Crystal, Space group, Method, Result
Nb5Ge3C, P63/mcm, DFT-r2SCAN, "electrons per atom (filled shells, Nb 4d) 4.2; band centre from the Fermi level (filled shells, Nb 4d) -2.93 eV; electrons per atom (filled shells, Ge 4s) 1.2; band centre from the Fermi level (filled shells, Ge 4s) -9.65 eV; electrons per atom (filled shells, Ge 4p) 2.8; band centre from the Fermi level (filled shells, Ge 4p) -3.71 eV"
RbGeTaSe5, P-1, r2SCAN+rVV10, "electrons per atom (filled shells, Rb 4p) 6.0; band centre from the valence band top (filled shells, Rb 4p) -10.57 eV; electrons per atom (filled shells, Ge 4s) 1.3; band centre from the valence band top (filled shells, Ge 4s) -9.26 eV; electrons per atom (filled shells, Ge 4p) 2.3; electrons per atom (filled shells, Ta 5d) 3.6"
TaV2MoO6, R3, r2SCAN+U, "electrons per atom (filled shells, Ta 5d) 2.4; band centre from the valence band top (filled shells, Ta 5d) -6.47 eV; electrons per atom (filled shells, V 3d) 3.4; band centre from the valence band top (filled shells, V 3d) -1.42 eV; electrons per atom (filled shells, Mo 4d) 4.1; band centre from the valence band top (filled shells, Mo 4d) -3.93 eV"
6H-perovskite Ba3LaIr2O9, -, DFT-r2SCAN, "electrons per atom (filled shells, Ir 5d) 6.5; band centre from the Fermi level (filled shells, Ir 5d) -4.18 eV; electrons per atom (filled shells, O 2p) 4.9; band centre from the Fermi level (filled shells, O 2p) -3.44 eV"
CoSiC4O4F3, Cmce, r2SCAN+U+rVV10, "electrons per atom (filled shells, Co 3d) 7.9; band centre from the valence band top (filled shells, Co 3d) -2.03 eV; electrons per atom (filled shells, Si 3p) 1.1; band centre from the valence band top (filled shells, Si 3p) -4.98 eV; electrons per atom (filled shells, C 2p) 2.2; band centre from the valence band top (filled shells, C 2p) -5.47 eV"
Hf3Pd5, P4/mmm, DFT-r2SCAN, "electrons per atom (filled shells, Hf 5d) 2.8; band centre from the Fermi level (filled shells, Hf 5d) -2.77 eV; electrons per atom (filled shells, Pd 4d) 9.2; band centre from the Fermi level (filled shells, Pd 4d) -3.53 eV"
C22H20N6NiS4, P-1, r2SCAN+rVV10, "electrons per atom (filled shells, H 1s) 0.6; band centre from the valence band top (filled shells, H 1s) -6.91 eV; electrons per atom (filled shells, S 3p) 4.3; band centre from the valence band top (filled shells, S 3p) -3.54 eV"
NbVMo3, Cmcm, DFT-r2SCAN, "electrons per atom (filled shells, Nb 4d) 4.2; band centre from the Fermi level (filled shells, Nb 4d) -2.28 eV; electrons per atom (filled shells, V 3d) 3.8; band centre from the Fermi level (filled shells, V 3d) -1.68 eV; electrons per atom (filled shells, Mo 4d) 5.2; band centre from the Fermi level (filled shells, Mo 4d) -2.31 eV"
C12H12Cl4N2O2Pu, P-1, r2SCAN+rVV10, "electrons per atom (filled shells, N 2p) 3.4; band centre from the valence band top (filled shells, N 2p) -6.70 eV; electrons per atom (filled shells, H 1s) 0.6; band centre from the valence band top (filled shells, H 1s) -5.98 eV; electrons per atom (filled shells, Pu 6d) 1.6; band centre from the valence band top (filled shells, Pu 6d) -3.06 eV"
LaBeH5, Imm2, DFT-r2SCAN, "electrons per atom (filled shells, La 5d) 1.7; band centre from the Fermi level (filled shells, La 5d) -5.62 eV; electrons per atom (filled shells, La 4f) 0.3; band centre from the Fermi level (filled shells, La 4f) -3.49 eV; electrons per atom (filled shells, H 1s) 1.1; band centre from the Fermi level (filled shells, H 1s) -5.50 eV"
Sr2Pt3, Cmce, DFT-r2SCAN, "electrons per atom (filled shells, Pt 5d) 9.3; band centre from the Fermi level (filled shells, Pt 5d) -3.02 eV"
SnSbF6, Fm-3m, DFT-r2SCAN, "electrons per atom (filled shells, Sb 5p) 1.0; band centre from the Fermi level (filled shells, Sb 5p) -6.91 eV; electrons per atom (filled shells, F 2p) 5.6; band centre from the Fermi level (filled shells, F 2p) -5.92 eV"
HfZr2B6, P6/mmm, DFT-r2SCAN, "electrons per atom (filled shells, Hf 5d) 3.0; band centre from the Fermi level (filled shells, Hf 5d) -4.08 eV; electrons per atom (filled shells, Zr 4d) 3.0; band centre from the Fermi level (filled shells, Zr 4d) -3.87 eV; electrons per atom (filled shells, B 2p) 2.5; band centre from the Fermi level (filled shells, B 2p) -5.02 eV"
Ba6AlSb2, P-62m, r2SCAN+rVV10, "electrons per atom (filled shells, Ba 5p) 6.0; band centre from the Fermi level (filled shells, Ba 5p) -14.68 eV; electrons per atom (filled shells, Al 3p) 3.5; band centre from the Fermi level (filled shells, Al 3p) -0.90 eV; electrons per atom (filled shells, Sb 5s) 1.8; band centre from the Fermi level (filled shells, Sb 5s) -9.12 eV"
Ca2Ir2Zn3, C2/m, DFT-r2SCAN, "electrons per atom (filled shells, Ir 5d) 8.7; band centre from the Fermi level (filled shells, Ir 5d) -2.27 eV; electrons per atom (filled shells, Zn 3d) 10; band centre from the Fermi level (filled shells, Zn 3d) -7.26 eV"
Au4SnSb2, C2/c, DFT-r2SCAN, "electrons per atom (filled shells, Sb 5s) 1.8; band centre from the Fermi level (filled shells, Sb 5s) -9.40 eV; electrons per atom (filled shells, Sb 5p) 3.3; band centre from the Fermi level (filled shells, Sb 5p) -3.61 eV"